Simulation summary

orthorhombic Rb2LiPbBr5 (Cmc21)
functional: r2SCAN+rVV10
NN Li–Br separation: 2.44 angstrom
NN Pb–Br separation: 2.92 angstrom
NN Rb–Br separation: 3.33 angstrom